crystal, case, functional, remark, calculated change in the band gap on doping (between the host-like band edges) [eV]
heavily Sb-doped Si3Ge (P-4m2) with 1.04% substitution on the Si sublattice (3.8×10²⁰ cm⁻³), "ordered alloy, periodic neutral dopants, 2Si+2Ge neighbor site, undoped r2SCAN lattice parameters, site sym. mm2, w/o SOC", LAK on r²SCAN geometries, "the same calculation in HSE06 missed its lab check; another form is close in energy, and other methods may prefer it", -0.018
Se-doped 3C-SiC (F-43m) with 3.12% of the C sites substituted (1.5×10²¹ cm⁻³), "periodically repeated neutral dopants, lattice constants fixed at the undoped r2SCAN values, no SOC", LAK on r²SCAN geometries, the same calculation in HSE06 missed its lab check, -0.191
ZnSe (F-43m) with N replacing 3.12% of the Se atoms (6.9×10²⁰ cm⁻³), "periodically repeated neutral dopants, lattice constants fixed at the undoped r2SCAN values, no SOC", TASK on r²SCAN geometries, the same calculation in HSE06 missed its lab check, -0.188
cubic ZnS (F-43m) with Al on 6.25% of the Zn sites (1.6×10²¹ cm⁻³), "periodic array of neutral dopants, at the undoped r2SCAN lattice, no spin-orbit coupling", LAK on r²SCAN geometries, the same calculation in HSE06 missed its lab check, 0.057
2H-MoTe2 (P63/mmc) substitutionally doped with arsenic to 2.6×10²⁰ cm⁻³ (1% of the tellurium sites), "layered crystal in bulk form, neutral dopant superlattice, r2SCAN+rVV10 cell parameters of the undoped host, SOC excluded", TASK on r²SCAN+rVV10 geometries, the same calculation in HSE06 missed its lab check, -0.052
Zn2SnO4 (P4122) with Ce/(Ce+Zn) = 3.12% (7.7×10²⁰ cm⁻³), "neutral dopant in a periodic supercell, site coordinated by 4 O, undoped r2SCAN lattice parameters, without SOC", TASK on r²SCAN geometries, the same calculation in HSE06 missed its lab check; the relaxation didn't fully converge, 0.052
rutile GeO2 (P42/mnm) doped with H on 2.08% of the O sites (1.5×10²¹ cm⁻³), "periodically repeated neutral dopants, lattice constants fixed at the undoped r2SCAN values, no SOC", r²SCAN, the same calculation in HSE06 missed its lab check, 0.288
GaAs (F-43m) with F on 3.12% of the As sites (6.9×10²⁰ cm⁻³), "host at its undoped r2SCAN lattice constants, regularly spaced neutral dopants with local mm2 symmetry, without spin-orbit effects", r²SCAN, not checked against measurements; other states lie between the host-like edges, 0.213